DFT results

At the PBE+U level, KBaCoO₃ (Cmce) shows a formation enthalpy of -2.06 eV/atom.